Relaxed structures from a DFT study of P on Sb's site at the Ga core of the 90° Shockley partial in GaSb (F-43m)

They can include metastable forms and reference structures, such as a clean host or a free molecule. Learned potentials proposed many of the starting structures, and made any amorphous part.

The defect in the dipole's cell (Ga288PSb287, charge +2), relaxed in r2SCAN:
576
Lattice="21.2393 -21.3152 0.0118 23.7565 21.3152 -0.032 0 0 17.3492" pbc="T T T"
Sb 16.971 -14.635 0.01
Ga 19.481 -13.748 0.012
Sb 11.881 -11.09 0.021
Sb 19.44 -11.084 0.009
Ga 21.949 -10.206 0.006
Sb 29.423 -7.57 -0.005
Sb 21.981 -7.544 0.007
Ga 24.49 -6.66 0.003
Ga 31.916 -6.709 0.015
Ga 9.306 -6.601 0.011
Ga 16.98 -6.644 0.001
Sb 31.963 -4.058 0.015
Sb 17.102 -3.98 -0.004
Sb 24.609 -3.997 0.003
Sb 9.212 -3.928 0.004
Ga 4.154 -3.096 0.015
Ga 19.652 -3.108 0.001
Ga 27.119 -3.099 -0.006
Sb 20.004 -0.459 0
Ga 1.231 0.454 0.026
Sb 22.854 3.104 -0.004
Sb 38.351 3.063 0.005
Sb 15.498 3.231 -0.01
Ga 25.379 4.012 -0.006
Ga 40.847 4.02 -0.01
Ga 17.981 4.051 -0.006
Sb 33.098 6.608 0.023
Sb 18.068 6.685 0.005
Sb 25.504 6.671 -0.003
Ga 35.628 7.528 -0.006
Ga 20.553 7.562 -0.004
Ga 28.026 7.552 0
Sb 13.123 10.179 -0.015
Sb 20.578 10.211 0.001
Sb 28.068 10.218 -0.002
Ga 15.61 11.039 0.026
Ga 23.066 11.109 -0.008
Ga 30.585 11.105 0.011
Sb 23.027 13.767 -0.011
Sb 30.561 13.779 -0.006
Ga 18.056 14.568 -0.016
Ga 25.521 14.659 -0.013
Sb 25.412 17.32 -0.021
Ga 20.402 18.181 -0.017
Sb 3.771 -0.441 0.09
Ga 8.588 0.446 0.061
Ga 33.074 3.913 0.069
Sb 15.583 13.677 0.066
Ga 34.464 -3.265 0.187
Ga 14.944 0.667 0.326
Sb 34.984 -0.684 0.696
Ga 12.648 0.657 1.322
Sb 37.624 -0.661 1.917
Sb 13.223 -3.849 1.999
Sb 11.867 3.144 2.033
Sb 30.625 -11.101 2.148
Ga 13.171 -6.542 2.093
Ga 15.85 -3.042 2.141
Sb 31.102 -0.501 2.119
Sb 23.725 -0.446 2.15
Ga 26.276 0.46 2.09
Ga 42.514 0.474 2.136
Ga 7.037 4.052 2.095
Ga 14.282 4.136 2.135
Ga 9.419 7.586 2.103
Sb 21.654 17.291 2.149
Ga 24.126 18.197 2.146
Sb 18.401 -18.189 2.173
Ga 20.898 -17.292 2.171
Sb 20.753 -14.639 2.174
Sb 28.189 -14.626 2.151
Ga 15.657 -13.791 2.18
Ga 23.247 -13.758 2.17
Sb 15.649 -11.102 2.172
Sb 23.2 -11.102 2.168
Ga 33.126 -10.292 2.162
Ga 10.622 -10.152 2.191
Ga 18.173 -10.206 2.181
Ga 25.695 -10.223 2.164
Sb 33.112 -7.666 2.165
Sb 25.716 -7.566 2.166
Sb 10.632 -7.451 2.176
Sb 18.209 -7.531 2.187
Ga 20.737 -6.658 2.178
Ga 28.206 -6.679 2.162
Sb 5.458 -3.961 2.193
Sb 20.863 -3.992 2.184
Sb 28.3 -4.021 2.162
Ga 38.003 -3.276 2.167
Ga 30.795 -3.16 2.187
Ga 23.391 -3.099 2.169
Ga 7.967 -3.015 2.223
Sb 16.401 -0.424 2.242
Ga 18.895 0.448 2.2
Ga 5.079 0.461 2.242
Sb 4.597 3.104 2.166
Sb 19.14 3.105 2.167
Sb 26.634 3.108 2.151
Ga 36.938 3.864 2.168
Ga 21.639 4 2.165
Ga 29.206 3.97 2.159
Sb 29.297 6.646 2.161
Sb 36.885 6.574 2.156
Sb 14.349 6.749 2.172
Sb 21.766 6.657 2.166
Ga 31.841 7.51 2.204
Ga 16.847 7.552 2.174
Ga 24.265 7.562 2.165
Sb 16.855 10.187 2.19
Sb 24.309 10.224 2.165
Sb 31.87 10.208 2.178
Ga 19.334 11.082 2.17
Ga 26.814 11.118 2.164
Sb 19.293 13.731 2.169
Sb 26.791 13.784 2.16
Ga 21.769 14.635 2.16
Ga 29.3 14.687 2.166
Sb 23.777 20.858 2.154
Ga 35.588 -6.82 2.275
Sb 34.29 3.01 2.291
Sb 35.558 -4.189 2.375
Sb 7.668 -0.352 2.397
Ga 33.547 0.444 2.612
Sb 12.661 -0.375 3.862
Ga 12.068 -2.973 4.224
Sb 41.228 -0.463 4.243
Ga 29.869 0.446 4.239
Ga 38.653 0.453 4.198
Ga 10.669 4.1 4.233
Sb 22.132 -18.2 4.35
Sb 24.479 -14.653 4.344
Sb 16.972 -14.647 4.342
Ga 19.485 -13.761 4.343
Ga 26.961 -13.776 4.34
Sb 19.447 -11.098 4.342
Sb 26.906 -11.13 4.337
Ga 29.388 -10.259 4.324
Ga 14.391 -10.154 4.328
Ga 21.956 -10.219 4.339
Sb 21.987 -7.557 4.338
Sb 29.378 -7.625 4.33
Sb 14.408 -7.458 4.301
Ga 31.879 -6.855 4.334
Ga 24.493 -6.672 4.336
Sb 31.879 -4.238 4.331
Sb 24.609 -4.01 4.331
Ga 19.616 -3.084 4.347
Ga 27.111 -3.11 4.327
Sb 3.757 -0.453 4.349
Sb 27.38 -0.454 4.3
Ga 1.249 0.462 4.327
Sb 15.434 3.103 4.282
Sb 22.86 3.106 4.333
Sb 38.329 3.099 4.319
Sb 8.195 3.227 4.327
Ga 17.921 3.982 4.334
Ga 25.389 4.007 4.322
Ga 40.857 4.008 4.306
Sb 18.038 6.637 4.343
Sb 10.653 6.73 4.259
Sb 25.517 6.673 4.327
Ga 20.528 7.529 4.333
Ga 35.628 7.515 4.334
Ga 13.129 7.592 4.339
Ga 28.04 7.564 4.325
Sb 13.117 10.216 4.342
Sb 20.565 10.184 4.334
Sb 28.091 10.239 4.327
Ga 23.052 11.092 4.334
Ga 30.613 11.148 4.337
Sb 23.016 13.752 4.33
Sb 30.622 13.839 4.328
Ga 18.056 14.591 4.347
Ga 25.508 14.644 4.326
Sb 25.388 17.304 4.318
Ga 20.411 18.199 4.313
Ga 24.61 -17.301 4.352
Sb 11.879 -11.097 4.353
Ga 16.953 -6.605 4.351
Ga 9.388 -6.494 4.356
Sb 39.218 -4.074 4.361
Sb 17.043 -3.93 4.361
Sb 9.408 -3.782 4.357
Ga 4.121 -3.113 4.351
Sb 19.981 -0.435 4.421
Ga 15.144 0.432 4.392
Ga 22.533 0.453 4.356
Sb 30.434 3.063 4.355
Sb 33.092 6.598 4.404
Ga 15.62 11.025 4.367
Sb 15.603 13.654 4.406
Ga 34.288 -3.293 4.541
Ga 33.057 3.901 4.464
Ga 8.777 0.66 4.669
Sb 33.798 -0.698 5.066
Ga 11.06 0.643 5.686
Sb 31.146 -0.675 6.259
Sb 37.665 -0.507 6.43
Ga 42.493 0.459 6.417
Sb 11.815 3.13 6.381
Ga 9.429 7.568 6.449
Sb 18.374 -18.2 6.517
Ga 20.879 -17.306 6.528
Sb 20.741 -14.649 6.52
Sb 28.188 -14.619 6.529
Ga 23.238 -13.77 6.519
Ga 15.703 -13.739 6.509
Sb 15.672 -11.067 6.493
Sb 23.189 -11.113 6.515
Sb 30.629 -11.109 6.49
Ga 33.117 -10.26 6.523
Ga 10.622 -10.159 6.523
Ga 18.193 -10.194 6.506
Ga 25.684 -10.24 6.513
Sb 25.697 -7.585 6.51
Sb 33.108 -7.632 6.53
Sb 10.631 -7.46 6.525
Sb 18.226 -7.53 6.502
Ga 20.75 -6.658 6.504
Ga 28.187 -6.716 6.501
Ga 13.167 -6.549 6.491
Sb 28.25 -4.071 6.503
Sb 5.431 -3.993 6.512
Sb 20.876 -3.997 6.5
Sb 13.214 -3.856 6.477
Ga 30.74 -3.277 6.48
Ga 37.961 -3.173 6.508
Ga 23.403 -3.104 6.5
Ga 7.93 -3.04 6.509
Sb 23.747 -0.454 6.513
Ga 26.255 0.477 6.491
Sb 4.597 3.118 6.516
Sb 19.111 3.093 6.515
Sb 26.615 3.122 6.5
Ga 14.297 4.001 6.467
Ga 21.626 3.985 6.5
Ga 29.167 4.007 6.493
Ga 37.043 3.992 6.523
Sb 21.759 6.648 6.503
Sb 14.329 6.651 6.488
Sb 29.282 6.672 6.504
Sb 36.95 6.662 6.5
Ga 16.817 7.52 6.512
Ga 24.263 7.547 6.496
Ga 31.819 7.549 6.54
Sb 16.844 10.162 6.533
Sb 24.305 10.21 6.5
Sb 31.861 10.231 6.515
Ga 19.329 11.054 6.503
Ga 26.811 11.1 6.497
Sb 19.301 13.702 6.5
Sb 26.78 13.765 6.493
Ga 21.767 14.642 6.496
Ga 29.287 14.659 6.491
Sb 21.658 17.303 6.487
Ga 24.132 18.209 6.488
Sb 23.8 20.873 6.463
Ga 35.596 -6.809 6.58
Sb 35.566 -4.178 6.648
Ga 15.806 -3.006 6.553
Sb 7.335 -0.424 6.609
Ga 4.854 0.458 6.555
Ga 18.665 0.45 6.581
Sb 34.522 3.063 6.633
Ga 7.049 4.063 6.554
Sb 16.061 -0.345 6.738
Ga 35.238 0.488 6.944
Sb 11.054 -0.413 8.202
Ga 38.901 0.435 8.549
Ga 30.135 0.45 8.541
Sb 14.442 -7.508 8.638
Ga 11.72 -3.002 8.552
Sb 27.548 -0.457 8.592
Sb 41.384 -0.468 8.622
Sb 30.472 3.093 8.634
Ga 10.685 4.077 8.568
Sb 10.642 6.707 8.618
Sb 22.152 -18.199 8.702
Ga 24.643 -17.305 8.717
Sb 24.49 -14.652 8.691
Sb 16.971 -14.635 8.684
Ga 26.97 -13.758 8.706
Ga 19.481 -13.747 8.688
Sb 11.881 -11.09 8.694
Sb 19.44 -11.084 8.683
Sb 26.925 -11.106 8.689
Ga 14.403 -10.188 8.667
Ga 21.949 -10.206 8.681
Ga 29.409 -10.215 8.658
Sb 29.423 -7.569 8.67
Sb 21.981 -7.544 8.68
Ga 24.489 -6.66 8.676
Ga 31.916 -6.71 8.691
Ga 9.305 -6.604 8.695
Ga 16.979 -6.643 8.674
Sb 31.963 -4.058 8.69
Sb 39.206 -4.105 8.653
Sb 17.101 -3.979 8.669
Sb 24.609 -3.997 8.675
Sb 9.211 -3.932 8.703
Ga 4.154 -3.096 8.695
Ga 19.651 -3.108 8.674
Ga 27.119 -3.099 8.668
Sb 20 -0.458 8.676
Ga 1.23 0.454 8.707
Ga 22.516 0.454 8.657
Sb 8.264 3.114 8.727
Sb 22.853 3.103 8.67
Sb 38.351 3.063 8.677
Sb 15.486 3.235 8.694
Ga 33.074 3.913 8.741
Ga 25.378 4.012 8.668
Ga 40.847 4.02 8.663
Ga 17.971 4.053 8.683
Sb 33.098 6.608 8.696
Sb 18.065 6.686 8.683
Sb 25.503 6.67 8.672
Ga 13.128 7.546 8.652
Ga 35.628 7.528 8.667
Ga 20.552 7.562 8.673
Ga 28.025 7.551 8.675
Sb 13.122 10.175 8.661
Sb 20.577 10.21 8.678
Sb 28.068 10.218 8.673
Ga 15.609 11.037 8.7
Ga 23.065 11.108 8.668
Ga 30.585 11.104 8.686
Sb 15.583 13.675 8.741
Sb 23.027 13.767 8.665
Sb 30.559 13.777 8.67
Ga 18.055 14.568 8.659
Ga 25.521 14.659 8.663
Sb 25.412 17.32 8.657
Ga 20.402 18.18 8.657
Sb 3.769 -0.441 8.771
Ga 8.589 0.442 8.753
Ga 34.464 -3.265 8.862
Ga 14.93 0.672 9.012
Sb 34.985 -0.684 9.37
Ga 12.636 0.663 10.017
Sb 37.624 -0.662 10.591
Sb 13.227 -3.852 10.681
Sb 11.814 3.138 10.738
Sb 15.648 -11.102 10.845
Sb 23.197 -11.099 10.846
Sb 30.623 -11.101 10.822
Ga 33.125 -10.295 10.837
Ga 25.688 -10.21 10.847
Sb 33.111 -7.668 10.84
Sb 25.712 -7.556 10.844
Ga 28.206 -6.676 10.836
Ga 13.173 -6.544 10.771
Sb 28.3 -4.019 10.836
Ga 38.002 -3.278 10.841
Ga 23.391 -3.097 10.841
Ga 15.853 -3.043 10.817
Sb 31.102 -0.5 10.793
Sb 23.726 -0.445 10.822
Ga 26.277 0.46 10.764
Ga 42.509 0.472 10.811
Sb 19.143 3.102 10.846
Sb 26.636 3.108 10.824
Ga 36.935 3.863 10.84
Ga 21.641 3.999 10.841
Ga 29.208 3.97 10.832
Ga 14.239 4.131 10.835
Sb 29.298 6.646 10.836
Sb 36.883 6.573 10.829
Sb 14.341 6.742 10.849
Sb 21.767 6.657 10.841
Ga 9.412 7.589 10.781
Ga 24.266 7.564 10.84
Sb 24.311 10.226 10.84
Ga 19.33 11.079 10.846
Ga 26.816 11.122 10.839
Sb 19.29 13.728 10.844
Sb 26.796 13.789 10.835
Ga 21.766 14.633 10.835
Ga 29.306 14.697 10.841
Sb 21.651 17.289 10.824
Ga 24.122 18.194 10.822
Sb 23.771 20.854 10.829
Sb 18.389 -18.191 10.851
Ga 20.88 -17.291 10.856
Sb 28.207 -14.676 10.863
Sb 20.748 -14.638 10.853
Ga 15.655 -13.791 10.853
Ga 23.242 -13.755 10.852
Ga 10.624 -10.157 10.866
Ga 18.171 -10.206 10.854
Sb 10.636 -7.458 10.854
Sb 18.209 -7.531 10.859
Ga 35.586 -6.822 10.949
Ga 20.736 -6.658 10.851
Sb 20.863 -3.992 10.857
Sb 5.467 -3.947 10.873
Ga 30.795 -3.159 10.861
Ga 7.974 -2.982 10.924
Sb 16.391 -0.424 10.922
Ga 18.887 0.446 10.877
Ga 5.072 0.465 10.925
Sb 4.655 3.113 10.887
Ga 16.84 7.548 10.852
Ga 31.842 7.51 10.878
Sb 16.85 10.183 10.865
Sb 31.87 10.207 10.853
Sb 35.558 -4.19 11.049
Sb 34.288 3.01 10.964
Ga 7.147 3.982 10.997
Sb 7.666 -0.304 11.101
Ga 33.547 0.444 11.286
Sb 12.638 -0.369 12.55
Ga 12.072 -2.971 12.903
Sb 41.223 -0.467 12.918
Ga 29.87 0.447 12.914
Ga 38.649 0.452 12.872
Ga 10.486 4.049 12.913
Sb 10.62 6.694 12.93
Sb 22.124 -18.202 13.024
Ga 24.6 -17.305 13.027
Sb 24.482 -14.654 13.018
Sb 16.967 -14.648 13.017
Ga 19.477 -13.758 13.018
Ga 26.965 -13.77 13.012
Sb 11.881 -11.101 13.028
Sb 19.443 -11.096 13.016
Sb 26.903 -11.125 13.011
Ga 29.385 -10.256 12.997
Ga 14.392 -10.156 13.003
Ga 21.951 -10.214 13.014
Sb 21.985 -7.554 13.013
Sb 29.378 -7.623 13.004
Sb 14.41 -7.461 12.977
Ga 31.879 -6.855 13.008
Ga 24.488 -6.662 13.01
Ga 16.956 -6.607 13.025
Ga 9.39 -6.498 13.031
Sb 31.879 -4.237 13.005
Sb 39.213 -4.079 13.035
Sb 24.607 -4.003 13.006
Sb 17.046 -3.933 13.035
Sb 9.418 -3.785 13.034
Ga 4.116 -3.113 13.026
Ga 19.619 -3.086 13.022
Ga 27.111 -3.109 13.002
Sb 3.748 -0.457 13.023
Sb 27.381 -0.453 12.974
Ga 1.242 0.46 13.001
Ga 22.535 0.452 13.029
Sb 15.43 3.099 12.959
Sb 22.867 3.105 13.006
Sb 30.435 3.064 13.029
Sb 38.32 3.097 12.993
P 8.233 3.246 13.012
Ga 17.919 3.981 13.008
Ga 25.394 4.007 12.995
Ga 40.844 4.007 12.981
Sb 18.037 6.636 13.018
Sb 25.519 6.673 13.001
Ga 20.527 7.528 13.008
Ga 35.628 7.512 13.009
Ga 13.102 7.562 13.012
Ga 28.042 7.565 13
Sb 13.103 10.193 13.016
Sb 20.564 10.182 13.008
Sb 28.092 10.24 13.002
Ga 15.607 11.012 13.041
Ga 23.051 11.092 13.008
Ga 30.614 11.149 13.011
Sb 23.015 13.751 13.004
Sb 30.623 13.841 13.003
Ga 18.05 14.585 13.021
Ga 25.507 14.643 13
Sb 25.386 17.301 12.992
Ga 20.406 18.195 12.988
Sb 19.984 -0.438 13.093
Ga 15.128 0.43 13.071
Ga 33.057 3.9 13.139
Sb 33.092 6.597 13.079
Sb 15.596 13.644 13.08
Ga 34.288 -3.293 13.216
Ga 8.745 0.885 13.326
Sb 33.799 -0.698 13.741
Ga 11.034 0.706 14.341
Sb 31.146 -0.674 14.934
Sb 11.785 3.175 15.037
Ga 7.151 4 15.012
Sb 37.664 -0.507 15.105
Ga 42.488 0.456 15.091
Sb 4.652 3.121 15.145
Ga 14.283 4.016 15.126
Ga 9.423 7.574 15.114
Sb 23.795 20.869 15.136
Sb 18.361 -18.203 15.188
Ga 20.86 -17.306 15.192
Sb 28.204 -14.664 15.164
Sb 20.736 -14.648 15.191
Ga 23.233 -13.767 15.186
Ga 15.701 -13.74 15.185
Sb 15.671 -11.068 15.169
Sb 23.185 -11.11 15.186
Sb 30.627 -11.106 15.162
Ga 33.116 -10.261 15.196
Ga 10.624 -10.163 15.197
Ga 18.191 -10.194 15.182
Ga 25.677 -10.227 15.178
Sb 25.694 -7.575 15.181
Sb 33.107 -7.634 15.203
Sb 10.635 -7.465 15.197
Sb 18.227 -7.53 15.178
Ga 20.75 -6.657 15.18
Ga 28.187 -6.714 15.176
Ga 13.169 -6.55 15.166
Sb 28.25 -4.07 15.178
Sb 5.441 -3.978 15.182
Sb 20.876 -3.997 15.176
Sb 13.218 -3.857 15.151
Ga 30.74 -3.276 15.154
Ga 37.961 -3.174 15.183
Ga 23.403 -3.102 15.177
Ga 7.935 -3.001 15.161
Ga 15.81 -3.01 15.226
Sb 23.748 -0.452 15.187
Sb 7.346 -0.372 15.238
Ga 4.851 0.46 15.222
Ga 26.257 0.478 15.166
Sb 19.122 3.091 15.181
Sb 26.617 3.122 15.176
Ga 21.635 3.986 15.171
Ga 29.169 4.007 15.168
Ga 37.04 3.991 15.2
Sb 21.762 6.649 15.176
Sb 14.329 6.659 15.162
Sb 29.283 6.672 15.178
Sb 36.949 6.66 15.176
Ga 16.819 7.523 15.185
Ga 24.265 7.549 15.17
Ga 31.819 7.549 15.215
Sb 16.843 10.164 15.207
Sb 24.308 10.212 15.173
Sb 31.862 10.231 15.189
Ga 19.328 11.054 15.177
Ga 26.814 11.104 15.171
Sb 19.3 13.701 15.174
Sb 26.786 13.771 15.167
Ga 21.766 14.641 15.17
Ga 29.293 14.671 15.166
Sb 21.655 17.302 15.161
Ga 24.129 18.206 15.161
Ga 35.595 -6.81 15.253
Sb 35.565 -4.178 15.322
Ga 18.671 0.449 15.252
Sb 34.52 3.062 15.309
Sb 16.068 -0.351 15.406
Ga 35.237 0.488 15.619
Sb 11.052 -0.395 16.848
Ga 11.719 -2.988 17.216
Ga 38.901 0.435 17.225
Ga 30.135 0.45 17.217
Ga 10.685 4.089 17.246
Sb 22.151 -18.2 17.347
Ga 24.642 -17.307 17.333
Ga 26.969 -13.757 17.328
Sb 26.925 -11.106 17.338
Ga 14.403 -10.189 17.343
Ga 29.409 -10.216 17.331
Sb 14.442 -7.509 17.314
Sb 39.206 -4.105 17.328
Sb 27.548 -0.457 17.268
Sb 41.384 -0.468 17.299
Ga 22.519 0.455 17.332
Sb 8.264 3.116 17.275
Sb 30.472 3.093 17.31
Sb 10.641 6.716 17.285
Ga 13.13 7.55 17.328
Sb 24.49 -14.653 17.35
